Calculated properties

| Formula | Space group | Functional | Fermi-level density of states g(E$_{F}$) in the presence of SOC [per eV per atom] |
|---|---|---|---|
| tetragonal Pd$_{8}$In$_{2}$Bi | P4/mmm | r2SCAN meta-GGA | 0.26 |